Q: What does r2SCAN+rVV10 give for Sb16Te3 [R-3m, #166]?
A: The volume is 31.3 Å³/atom.